- ReRuFeAl in F-43m: MACE-MPA-0 (machine-learned potential) frequency of the lowest Γ-point optical mode (negative values denote imaginary frequencies) 116.4 cm-1
- AgAu5Sn4Sb4 in P-1, at 1 GPa: SOGGA electronic density of states near the Fermi level (within about 0.4 eV) 0.384 states/eV per atom
- Ti4RuAu in P4/mmm, +3.6% strain along the [001] axis, no transverse cell relaxation: DFT (PBEsol) electronic density of states near the Fermi level (within about 0.2 eV) 0.604 states/eV per atom, applied uniaxial stress (σ > 0 for tension) 6.684 GPa
- SnP in P-3m1: r2SCAN+D3(BJ) mean atomic volume 25.4 A^3/atom
- PdAuSn in F-43m: PBEsol+DMFT calculated bandgap 0.00 eV
- CoPd3 in I4/mmm: hybrid DFT (HSE06) (remark: doubtful: it includes the strain energy of another functional's geometry) formation energy from the elements -0.25 eV per atom
- Cd3Zn3SeTe5 in P2/m, at 1.5 GPa: hybrid DFT (HSE06) calculated bandgap 0.00 eV
- ordered BiSe1.75S0.25 in Cm, -1.6% [010] uniaxial strain: r2SCAN+D3(BJ) longest Se–neighbour distance in the first coordination sphere 2.943 Å, strain averaged over the two transverse directions 0.397 %
- HgPbSe2 in P-4m2: TM formation energy from the elements -0.16 eV per atom
- KAu3S2 in R-3m: DFT (r2SCAN) mean atomic volume 21.6 A^3/atom
- SrPb4Se4S in Immm, -1% biaxial strain parallel to (100): DFT (PBEsol) mean atomic volume 27.8 A^3/atom
- LaCoZn3 in Pm-3m: DFT (r2SCAN) (remark: doubtful) mean atomic volume 19.4 A^3/atom